Q: What does r2SCAN with semicore states give for an In atom (bonded to 6 O at 2.12 to 2.23 Å) in amorphous In-Ga-Zn-O (In:Ga:Zn = 3:2:1) (non-defective cell, melt-quench realization 5) (remark: such values missed their lab check, which had only other elements; a learned potential made the glass)?
A: The quadrupole coupling C_Q of ¹¹⁵In is 153 MHz.

Q: What does HSE06 give for F replacing O paired with Sc replacing Zr (F$_{\mathrm{O}}$–Sc$_{\mathrm{Zr}}$) in monoclinic O$_{2}$Zr (charge +1, spin 1/2, on the O site with 3 Zr at a mean 2.09 Å, about C1 symmetry, nucleus: Zr with 7 O at 2.04 to 2.26 Å, 2.26 Å from the atom with the most spin) (remark: the isotropic part is numerically unsure by about 3 MHz; the isotropic part lacks core polarization)?
A: The isotropic ⁹¹Zr hyperfine coupling a is 8.45 MHz.

Q: What does r²SCAN give for vacancy-mediated migration of Pd in RhSi (Pnma) (substitutional on the Si site, paired with a Si vacancy, b < a < c setting)?
A: The Bader charge of Pd (at the transition state) is -0.48 e, the magnetic moment of Pd (at the transition state) is 0 μB, the relaxation volume (at the transition state) is 3.3 Å³, the shortest Pd-Si distance (at the transition state) is 2.24 Å and the shortest Pd-Rh distance (at the transition state) is 2.56 Å.

Q: What does r²SCAN give for OZn (P6$_{3}$mc) (wurtzite, under hydrostatic tensile stress)?
A: The lowest phonon frequency (over a small supercell's wavevectors without the translations, negative if imaginary, at 10% mean linear strain) is 2.02 THz.

Task: estimate the RPBE//r2SCAN+rVV10 result for the reaction 1/2 Br2(g) → Br(surface) on InP(110) slab, initially bare, with Br surface coverage of 2.7 atoms per square nanometre (cell area 1.47 nm²) (remark: r2SCAN+rVV10 missed its lab check on metals; a rebuilt layer, which a real surface needn't reach).
Answer: mean reaction energy (from zero up to this coverage) -1.33 eV and mean reaction energy (from 1.4 per nm² up to this coverage) -1.62 eV

Task: estimate the ωB97M-V/SMD//B3LYP-D4 with no outer waters result for [Ti(C$_{3}$H$_{2}$O$_{4}$)(H$_{2}$O)$_{4}$]⁺ in aqueous solution (octahedral, doublet, ligand bound by 2 carboxyl O; ligand, in any protonation state: malonate).
Answer: lowest Wiberg bond order from Ti to the ligand's carboxyl O 0.52, highest Wiberg bond order from Ti to the ligand's carboxyl O 0.65, lowest Wiberg bond order from Ti to water 0.32 and highest Wiberg bond order from Ti to water 0.38

Q: What does r2SCAN on r2SCAN+rVV10 geometries give for a surface Al atom (bonded to 6 Ru and 4 Al, and to 2 C and Co of the adsorbate; 0.2 Å below the adsorbate-free surface's top heavy atom) beside intact adsorbed dicobalt hexacarbonyl tert-butylacetylene on clean RuAl(110) surface (coverage = 1.00/nm2) (remark: partly dissociated, with a bond stretched by over 18%; at best metastable, as a reacted form is lower)?
A: The Bader charge of Al (ground state) is 2.04 e and the Bader charge of Al (with the core hole, counting its charge) is 0.73 e.

Q: What does r2SCAN+rVV10 give for the band of the rock of CH3 bonded to C (mixed with the twist of CH2 bonded to Al and C; wag of CH2 bonded to Al and C; the lower in wavenumber of 2 such; 4 modes per cell) at the reacting site after the step O-H* + AlEt3 → O-AlEt2* + C2H6 on HfO$_{2}$($\bar{1}$11) (monoclinic, hydroxylated, terminal OH 2.3/nm², bridging OH 2.3/nm²) (simulation cell of 1.3 nm²) (remark: such values missed their lab check in r2SCAN+rVV10; the product may have lower forms)?
A: The harmonic wavenumber of the band's lowest mode is 888 cm-1, the harmonic wavenumber of the band's highest mode is 965 cm-1, the harmonic wavenumber (as seen by a field normal to the surface) is 958 cm-1 and the harmonic wavenumber (as seen by a field parallel to the surface) is 941 cm-1.

Task: estimate the r²SCAN result for Ag replacing Al (Ag$_{\mathrm{Al}}$) in wurtzite AlN (μ$_{tot}$(q = -1) = 1 μB, μ$_{tot}$(q = -2) = 0 μB) (remark: this method missed its lab check).
Answer: transition level above valence band (-1/-2) 2.07 eV and transition level below conduction band (-1/-2) 2.84 eV

Task: estimate the r2SCAN-D4/SMD//B3LYP-D4 result for the aqueous reaction in which F⁻ cleaves the Si-Ge bond of Si(OSiH$_{3}$)$_{2}$(GeH$_{3}$)-GeH$_{3}$, a model cluster of SiGe under its native oxide (3 additional explicit H₂O, etchant at 1 mol L⁻¹, associative reaction path) (remark: this method missed its lab check).
Answer: Gibbs energy of the first transition state relative to the separated reactants (Si-F forms, 25 °C) 32.5 kJ/mol

Q: What does RPBE on r2SCAN+rVV10 geometries give for a shorted ferroelectric capacitor of (001)-oriented ZrO$_{2}$ (space group Pca2_1) with SrO-terminated SrVO$_{3}$(001) electrodes (film of 8 cation planes, cubic perovskite SrVO$_{3}$ strained to match the film, sharp interfaces with a single domain, polarization referenced to cubic fluorite) (remark: the same calculation in r2SCAN+rVV10 missed its lab check; the electrode is strained by up to 6.3%; sensitive to spin; includes any change in the interface's bonding)?
A: The change in the electron barrier on polarization switching (pointing away from the electrode minus toward it) is -0.60 eV.

Task: estimate the PBEsol result for α-In$_{2}$Se$_{3}$-prototype monolayer AlGaSeTe$_{2}$ (top to bottom Te-Ga-Se-Al-Te) (relative to the polar form with its fourfold metal at the bottom, AbCaB form (both metals sixfold, middle anion centred), on the polar lattice) (remark: not checked against measurements; the gap closes away from the polar form, so it's sensitive to the k-mesh; the polar form is unstable).
Answer: energy relative to the polar form 288.74 meV per 5-atom cell

Task: estimate the r²SCAN result for Re on Al's site in Ga3AlP4 (P-43m) (an ordered alloy) (remark: the spin is unsure).
Answer: local moment on the Re atom (charge -1, in its PAW sphere) 0.40 μB

Task: estimate the HISS + one-dimensional multiphonon theory with HSE06 coupling result for Mg replacing Ge (Mg$_{\mathrm{Ge}}$) in α-quartz GeO$_{2}$ (net spin moment of 4 μB for the +2 charge state and 3 μB for the +1, metastable (not ground-state) structure at +2 and +1) (remark: the same atoms are lower as another defect; the repulsion is overstated; such values missed their lab check badly, and real capture can be far faster).
Answer: direct multiphonon capture cross-section at 300 K (hole capture at charge +1) 1.6e-24 cm²

Q: What does rev-vdW-DF2//r2SCAN+rVV10 give for the reaction CH3* + H* → CH4(g) (recombinative desorption) at facing atoms of two dimer rows (Si-CH3 and Ge-H) on (001)-oriented Si with an otherwise H-saturated 2×1 surface reconstruction (simulation cell of area 2.36 nm²) (remark: r2SCAN+rVV10 missed its lab check on barriers)?
A: The activation barrier is 2.44 eV and the reverse barrier (from the adsorbed products) is 0.76 eV.

Task: estimate the LDA on r2SCAN+rVV10 geometries result for a capacitor at V = 0 (film: wurtzite Al$_{0.67}$Sc$_{0.33}$N (0001), both electrodes: TiN (111) with Ti termination) (8 cation planes thick, ordered alloy with zigzag chains of the rarer cation, rock-salt TiN strained to fit the film, abrupt single-domain model, with Hf in place of all the outermost cations at its top interface, polarized away from the top interface) (remark: not checked against measurements; the electrode is strained by up to 5.6%).
Answer: shift of the top interface's electron barrier from the stoichiometric interface's -0.01 eV

Task: estimate the PBEsol at r2SCAN's lattice result for As on Te's site next to P on Te's site in zinc-blende CdTe (F-43m) (charge +2, C1 symmetry, local vibrational mode: the highest of 5 found about its light atoms, mainly a stretch of As-P) (remark: the defect has a further local mode, which wasn't calculated).
Answer: harmonic wavenumber (64-site cell, one k-point) 324 cm-1

Task: estimate the optB86b-vdW on r2SCAN geometries result for vacancy-mediated migration of Ni in CMo (P$\bar{6}$m2) (substitutional on the Mo site, paired with V_Mo) (remark: the same calculation in r2SCAN missed its lab check).
Answer: activation energy of diffusion at a fixed vacancy concentration 2.45 eV

Q: What does HSE06 give for Mn replacing Ba (Mn$_{\mathrm{Ba}}$) in tetragonal BaO$_{3}$Ti (P4mm) (remark: the perfect host is probably unstable at 0 K; less sure for a partly filled d or f shell; the host's gap is unsure; this method missed its lab check)?
A: The transition level above valence band (+1/0) is 2.23 eV and the transition level below conduction band (+1/0) is 1.12 eV.

Q: What does RPBE on rescaled r2SCAN geometries give for an extra O atom in amorphous Ti60Ni40 (in one cell, at the highest saddle of the easiest endless path, with nearby atoms Ti 1.88, Ti 1.94, Ti 1.97, Ni 2.17 Å away, without zero-point energy) (remark: not checked against measurements; for H in metallic glasses such barriers are mostly above the measured ones; a learned potential made the glass)?
A: The activation energy of permeation (per atom, from triplet O2 gas) is -2.97 eV and the activation energy of diffusion is 1.96 eV.

Task: estimate the harmonic transition-state theory on rev-vdW-DF2 result for the reaction Rh(acac)(cod)* → Rh(cod)* + acac* on Rh(111) precovered with 2.5 CH3 per nm² (1.57 nm² cell, acac: acetylacetonate, cod: 1,5-cyclooctadiene) (remark: this method missed its lab check on clean surfaces' barriers; the layer rearranges into a higher form than its reference, and a lower one may exist; the search may have missed a lower arrangement of the layer; any barrier to entering the layer is left out; DFT didn't follow the whole path; may be too fast, as any rise to the separated fragments isn't counted).
Answer: log10 of the reaction probability per collision from the gas (300 °C, if the layer doesn't block it) 0.0

Task: estimate the r2SCAN+rVV10 result for H-passivated 4H-SiC(000$\bar{1}$), one H per surface C, after H→Br exchange of 12.2 atoms per nm² (cell area 0.98 nm²) (remark: a rebuilt layer, which a real surface needn't reach; from a provisional projection; on the hexagonally stacked one of this polytype's two terraces).
Answer: mean Br-Si ICOHP (added Br bonded to 1 Si) -7.31 eV and mean Br-Si bond order ICOBI (added Br bonded to 1 Si) 0.96

Task: estimate the HSE06 result for interstitial N atom in the vicinity of the a-Al$_{2}$O$_{3}$/a-InGaZn$_{4}$O$_{7}$ interface (1.7 Å inward from interface 1 in amorphous InGaZn$_{4}$O$_{7}$, bonded to 1 Al + 2 O at q = +3 and to 1 O + 3 Zn at q = -1) (remark: one site in one model; shallow levels aren't counted; a more oxidized form may be more stable; its depth differs with its charge).
Answer: stable charge with the Fermi level at the VBM of amorphous InGaZn4O7 3 e and stable charge with the Fermi level at the CBM of amorphous InGaZn4O7 2 e

Q: What does optB88-vdW//rev-vdW-DF2 give for the splitting of surface-bound SiCl$_{3}$F into surface-bound SiCl$_{2}$F and one chlorine adatom on the silicon/titanium-terminated (131) face of C54 TiSi$_{2}$ (a-axis shortest, c-axis longest) (remark: not checked against measurements)?
A: The reaction energy (each species adsorbed separately) is -2.42 eV.

Task: estimate the TASK result for an H atom in an interstitial position near the boundary between orthorhombic HfO$_{2}$(100) and amorphous Al$_{2}$O$_{3}$ (site 6.3 Å deep in the orthorhombic HfO$_{2}$ from interface 2, bound to 1 O (charge +1) or to 2 Hf (charge -1)) (remark: one site in one model; its depth differs with its charge; the same calculation in HSE06 missed its lab check).
Answer: transition level above valence band of orthorhombic HfO2 (+1/-1) 3.54 eV

Q: What does PBEsol ΔSCF on r2SCAN+rVV10 geometries give for an Al atom (in C2H6AlO; bonded to O and C, and to 2 O of the surface) of the adsorbed product of the step O-AlMe2* + N2O → O-AlMe(OMe)* + N2 (earlier: AlMe3 monomer binds at O-H and loses Me as CH4) on SiO$_{2}$(101) (α-cristobalite, single SiOH: 4.9 nm⁻²) (coverage = 0.61/nm2) (remark: its lab check passed, but had no case like this; its calibration, in a metal, may not carry over; the product may have lower forms)?
A: The core-level Al 2p3/2 binding energy (from the vacuum level of the adsorbate-free surface, calibrated to one measured line) is 79.41 eV.

Q: What does LAK on r2SCAN geometries give for a Zn atom (neighbours O at 1.88, 1.93 and 1.94 Å; nearest metal Ga at 2.84 Å; 2.52 Å from the defect) at an O vacancy (charge +1; the missing O was bonded to 2 Ga and 1 Zn; nearest metals Ga at 1.9 Å, Zn at 2.5 Å, Zn at 2.9 Å, Ga at 3.2 Å and Ga at 3.5 Å) in amorphous Ga-Zn-O with Ga:Zn = 2:1 (remark: a learned potential made the glass; this form is never the stable one in HSE06)?
A: The net s spin on the atom (in its PAW sphere) is 0.004 electrons, the net p spin on the atom (in its PAW sphere) is 0.006 electrons and the net d spin on the atom (in its PAW sphere) is 0.011 electrons.

Task: estimate the r²SCAN result for an O atom (bonded to 2 In and 2 Ga; 2.80 Å from the defect) at an O vacancy (charge +2; the missing O was bonded to 2 In and 1 Ga; nearest metals In at 2.1 Å, Ga at 2.2 Å, In at 2.5 Å, In at 2.9 Å and In at 3.1 Å) in amorphous In-Ga oxide (In:Ga = 1:2) (remark: not checked against measurements; a learned potential made the glass; includes a lasting rearrangement of the glass; without the cell's charged background, about 0.2 eV higher per unit of positive charge; with the core hole its sign may differ).
Answer: initial-state O 1s binding-energy shift (relative to its element's mean in the defect-free film) -0.07 eV and initial-state O 1s binding-energy shift (relative to the same atom without the defect) 0.11 eV

Task: estimate the HSE06 result for interstitial O atom in the vicinity of the a-HfO$_{2}$/a-In$_{3}$GaZn$_{2}$O$_{8}$ interface (4.3 Å from interface 2 inside amorphous In$_{3}$GaZn$_{2}$O$_{8}$, coordinated by 1 In + 2 O in the +2 charge state and by 3 In + 1 Zn in the -2 state) (remark: one site in one model; its depth differs with its charge; this method missed its lab check).
Answer: isotropic O-17 hyperfine coupling of the atom with the most spin (charge state +1) -50.9 MHz

Task: estimate the r2SCAN with half a core hole result for an O atom (of a hydroxyl; neighbours In at 2.21 Å (which has 5 O), In at 2.26 Å (6 O), In at 2.37 Å (6 O); H at 0.966 Å; 0.97 Å from the defect) at interstitial H (charge +1; as a hydroxyl; nearest metals Ga at 2.7 Å, In at 2.8 Å, In at 2.8 Å, In at 2.8 Å and Zn at 2.9 Å) in amorphous In-Ga-Zn-O (In:Ga:Zn = 3:1:2) (remark: such values missed their lab check; a learned potential made the glass; includes a lasting rearrangement of the glass).
Answer: shift of the onset of the O K-edge absorption (relative to the same atom without the defect) 1.54 eV and shift of the centroid of the O K-edge absorption (relative to the same atom without the defect) 1.43 eV

Q: What does DD-r2SCAN give for Mg on Sc's site next to N on O's site in cubic Sc2O3 (Ia-3) (in its lowest form at each charge) (remark: the supercell may bias an open shell's anisotropy; not checked against measurements)?
A: The slope of the formation energy with tensile biaxial strain in the (001) plane (charge +2, Fermi level at the valence band top, minimum over orientations) is -100 meV/%, the slope of the formation energy with tensile biaxial strain in the (001) plane (charge +2, Fermi level at the valence band top, maximum over orientations) is 3 meV/%, the slope of the formation energy with tensile strain under uniaxial stress along [110] (charge +2, Fermi level at the valence band top, minimum over orientations) is -47 meV/% and the slope of the formation energy with tensile strain under uniaxial stress along [110] (charge +2, Fermi level at the valence band top, maximum over orientations) is 44 meV/%.

Q: What does r2SCAN+rVV10 with HSE06 band edges give for vanadium replacing Al in ordered In$_{0.75}$Al$_{0.25}$As (P$\bar{4}$3m) (chemically ordered alloy, growth conditions giving the lowest formation energy, Δμ(V) = -1.36 eV, Δμ(Al) = -1.22 eV with respect to elemental V and Al) (remark: the defect may not keep this charge in a larger cell; not checked against measurements)?
A: The formation energy with Fermi level at valence band top (charge +2) is 1.31 eV.